First-principles data

r2SCAN+rVV10 run on Rb3IrO2 (rubidium iridium oxide) (Pnnm, No. 58) finished: electron density of states mass = 13 m_e, effective density of conduction states at 300 K = 1.2e+21 per cm³, distance to the next conduction band of its spin = 0.00 eV, hole density of states mass = 27 m_e, effective density of valence states at 300 K = 3.5e+21 per cm³, distance to the next valence band of its spin = 0.00 eV
r2SCAN+U run on Mg3Mn3O4(BO3)2 (P1, No. 1) finished: electron density of states mass = 4.9 m_e, effective density of conduction states at 300 K = 2.8e+20 per cm³, distance to the next conduction band of its spin = 0.20 eV, distance to the conduction bottom of the other spin = 0.00 eV, hole mass = 5.6 m_e, hole density of states mass = 5.2 m_e
r2SCAN+rVV10 run on anti-CdCl2-type Cs2O finished: electron density of states mass = 0.38 m_e, effective density of conduction states at 300 K = 5.8e+18 per cm³, distance to the next conduction band = 2.21 eV, hole mass = 3.0 m_e, hole density of states mass = 5.6 m_e, effective density of valence states at 300 K = 3.4e+20 per cm³
r2SCAN+rVV10 run on Sr2SbI (R-3m, No. 166) finished: electron density of states mass = 0.98 m_e, effective density of conduction states at 300 K = 2.4e+19 per cm³, distance to the next conduction band = 1.32 eV, hole mass = 1.6 m_e, hole density of states mass = 2.3 m_e, effective density of valence states at 300 K = 8.8e+19 per cm³
r2SCAN+rVV10 run on C10H14O (Cmc21, No. 36) finished: electron density of states mass = 3.9 m_e, effective density of conduction states at 300 K = 1.9e+20 per cm³, distance to the next conduction band = 0.00 eV, hole mass = 3.2 m_e, hole density of states mass = 4.2 m_e, effective density of valence states at 300 K = 2.1e+20 per cm³
r2SCAN+U run on CsCoCrF6 (cesium cobalt chromium fluoride) (C2/m, No. 12) finished: electron density of states mass = 4.6 m_e, effective density of conduction states at 300 K = 2.5e+20 per cm³, distance to the next conduction band of its spin = 0.66 eV, distance to the conduction bottom of the other spin = 1.24 eV, hole mass = 32 m_e, hole density of states mass = 11 m_e
r2SCAN+U run on Cs3NiF7 (cesium nickel fluoride) (P4/mbm, No. 127) finished: electron density of states mass = 32 m_e, effective density of conduction states at 300 K = 4.5e+21 per cm³, distance to the next conduction band = 0.00 eV, hole mass = 3.0 m_e, hole density of states mass = 16 m_e, effective density of valence states at 300 K = 1.6e+21 per cm³
r2SCAN+rVV10 run on KLi3Pa2Se6 (potassium lithium protactinium selenide) (C2/m, No. 12) finished: electron density of states mass = 7.2 m_e, effective density of conduction states at 300 K = 4.9e+20 per cm³, distance to the next conduction band of its spin = 0.05 eV, hole density of states mass = 20 m_e, effective density of valence states at 300 K = 2.2e+21 per cm³, distance to the next valence band of its spin = 0.05 eV
r²SCAN run on RbK2YbV2O8 (P-3m1) finished: electron density of states mass = 11 m_e, effective density of conduction states at 300 K = 8.9e+20 per cm³, distance to the next conduction band of its spin = 2.44 eV, distance to the conduction bottom of the other spin = 2.44 eV, hole mass = 17 m_e, hole density of states mass = 14 m_e
r²SCAN run on PtP2O7 (P21/c) finished: electron density of states mass = 2.0 m_e, effective density of conduction states at 300 K = 7.1e+19 per cm³, distance to the next conduction band = 0.10 eV, hole mass = 2.2 m_e, hole density of states mass = 2.2 m_e, effective density of valence states at 300 K = 8.3e+19 per cm³
r2SCAN+rVV10 run on Rb5HCl4 (Immm, No. 71) finished: electron density of states mass = 0.98 m_e, effective density of conduction states at 300 K = 2.4e+19 per cm³, distance to the next conduction band = 0.58 eV, hole mass = 4.0 m_e, hole density of states mass = 4.5 m_e, effective density of valence states at 300 K = 2.4e+20 per cm³
r²SCAN run on Rb2KHg2F7 (rubidium potassium mercury fluoride) (I4/mmm, No. 139) finished: electron density of states mass = 0.55 m_e, effective density of conduction states at 300 K = 1e+19 per cm³, distance to the next conduction band = 1.25 eV, hole mass = 1.8 m_e, hole density of states mass = 9.6 m_e, effective density of valence states at 300 K = 7.4e+20 per cm³
r2SCAN+rVV10 run on vacancy-ordered double perovskite K2TiCl6 finished: electron density of states mass = 10 m_e, effective density of conduction states at 300 K = 8.2e+20 per cm³, distance to the next conduction band = 0.00 eV, hole mass = 1.8 m_e, hole density of states mass = 7.0 m_e, effective density of valence states at 300 K = 4.7e+20 per cm³
r2SCAN+rVV10 run on Ba2AlSbS5 (Pnma) finished: electron density of states mass = 1.3 m_e, effective density of conduction states at 300 K = 3.6e+19 per cm³, distance to the next conduction band = 0.04 eV, hole mass = 1.9 m_e, hole density of states mass = 3.9 m_e, effective density of valence states at 300 K = 1.9e+20 per cm³
r2SCAN+U run on MgNi2O3 (magnesium nickel oxide) (Immm, No. 71) finished: electron density of states mass = 4.1 m_e, effective density of conduction states at 300 K = 2.1e+20 per cm³, distance to the next conduction band of its spin = 0.14 eV, hole mass = 1.8 m_e, hole density of states mass = 3.3 m_e, effective density of valence states at 300 K = 1.5e+20 per cm³
r2SCAN+rVV10 run on C12H12N2 (P-1) finished: electron density of states mass = 3.6 m_e, effective density of conduction states at 300 K = 1.7e+20 per cm³, distance to the next conduction band = 0.06 eV, hole mass = 11 m_e, hole density of states mass = 12 m_e, effective density of valence states at 300 K = 1.1e+21 per cm³